RaCa2Sb2 in P-3m1 by DFT (r2SCAN) → hole mass (harmonic mean over directions) 0.575 m_e
TiCl2, Sc substituting for Ti in a sheet, 1 in 12 by DFT (r2SCAN) → work function 4.5 eV